First-principles data

compound, symmetry, case, method, remark, result
Au2Rb4O, C2/m, "(0 1 0) surface, 10.8-Å-thick slab", mBEEF, -, ionization energy 2.90 eV
YScNb2O8, I-4, -, HLE16, -, hole mass (harmonic mean over directions) 2.358 m_e; median energy of the optical transitions 7.008 eV
Ga3NiBa, I4mm, "(1 0 0) surface, 6.6-Å-thick slab", GAM, doubtful: it includes the strain energy of another functional's geometry, surface energy 0.60 J/m²
InPd3, Pm-3m, "(3 1 1) surface, 4.8-Å-thick slab", HSE06 hybrid DFT, doubtful: it includes the strain energy of another functional's geometry, surface energy 1.39 J/m²
Ni2Hf2Mg, -, "(100)-oriented film, ~7 Å thick, indexed on the ordered crystal's axes", DFT (PBEsol), -, calculated band gap 0.00 eV
Rh3Ir5, Cmmm, "neutral Rh-site vacancy (V_{Rh}) (next to 8 Ir and 4 Rh), 32 atoms per supercell", r2SCAN meta-GGA, -, mean outward shift of the defect site's first shell of neighbours -0.029 Å; largest shift of a host atom 0.048 Å
Pt2AgSe4, P2/m, "P substituting for Se (next to 1 Ag and 3 Pt), 1 in 16", r2SCAN meta-GGA, -, substitution energy 0.49 eV
SnPb4S4Se, C2, "Sb at the Sn position (Sb_{Sn}), sublattice concentration 1/5", HSE06 hybrid DFT, "doubtful: the cells may differ in a second way, such as a distortion that only some of them made, so their differences needn't come from the stated change", calculated widest gap near the Fermi level 0.745 eV
DyNiSb2, P4/nmm, -, PET-OMat-S (machine-learned potential), -, formation energy -0.67 eV per atom
AlMoSb, -, "(100)-oriented film, about 9 Å thick, with thallium in place of the outermost aluminum", r2SCAN meta-GGA, -, work function 4.09 eV
Al2Ga6As7Sb, Cm, -, DFT (PBEsol), -, hole mass (harmonic mean over directions) 0.117 m_e
Ga8Se3S5, Cm, -, r²SCAN+D3(BJ), doubtful, electron effective mass 0.45 electron masses
InCoTiHf, P4mm, -, HSE06 hybrid DFT, doubtful: it includes the strain energy of another functional's geometry, formation energy -0.26 eV per atom
GaCdAsS, R3m, -, PET-MAD-S 1.6 (machine-learned potential), -, bulk modulus 61 GPa
ZrTl4Se4, C2/m, -, rev-vdW-DF2, -, calculated band gap 0.82 eV
arsenic dioxide, -, "Br at the O position (Br_{O}) (site 1 of 3) in a sheet, sublattice concentration 1/16", DFT-LDA, doubtful, ionization energy 6.34 eV